Calculated properties

As measured, WB (I41/amd) has a density of 15.2 g/cm³ (298 K). As measured, WB (tetragonal, I41/amd) has a cohesive energy of 7.73 eV per atom (atomization energy from thermochemical data at 298 K).
Q: What does r²SCAN give for hexagonal WB (P$\bar{6}$m2)?
A: The density is 14.16 g/cm³, the energy above competing phases is 505 meV/atom, the cohesive energy is 6.95 eV/atom and the states at Fermi level is 0.83 per eV per atom.

Q: What does Meep, on r2SCAN with the gap of HSE06 give for monoclinic Ge$_{2}$As$_{2}$S$_{7}$ (Pc)?
A: The wire-grid extinction ratio at 193 nm is 43.7 dB and the wire-grid transmittance at 193 nm is 27 %.